According to r2SCAN, a neutral In vacancy in Ag4CuIn (P3m1) (24-atom cell) has a mean outward shift of the defect site's first shell of neighbours of -0.084 Å and a largest shift of a host atom of 0.706 Å.
According to LDA, an isolated sheet of trigonal PbClI (P3m1) (2L) has a computed smallest direct gap of 2.639 eV.
According to SevenNet-l3i5 (machine-learned potential), orthorhombic Ta$_4$Ru$_3$RhGa$_2$Al$_2$ (Imm2) has a highest zone-centre vibration of the computed cell of 351.1 cm⁻¹.
According to HSE06, rhombohedral SrIrNiZn(11$\bar{2}$0) (R3m) (t$_{film}$ = 6.3 Å) (remark: doubtful: it includes the strain energy of another functional's geometry) has a surface energy of 1.34 J/m2.
At the r2SCAN level, the (001) face of orthorhombic dihafnium nitride (Hf$_2$N) (Pnnm) (t$_{film}$ = 9.6 Å) shows a surface energy of 2.54 J/m2.
According to r2SCAN, rhombohedral InAl$_3$As$_2$Sb$_2$(11$\bar{2}$0) (R3m) (t$_{film}$ = 10.6 Å) has an electron affinity of 4.21 eV.
According to r2SCAN, Pt substituting for Co in TiCoNiZn (F-43m) (1 in 8) has a density of states within about 0.4 eV of the Fermi level of 0.741 states/eV per atom.
At the HSE06 level, hexagonal La$_6$IrSn$_2$(10$\bar{1}$0) (P$\bar{6}$2m) (t$_{film}$ = 22.0 Å) shows a computed band gap of 0.00 eV.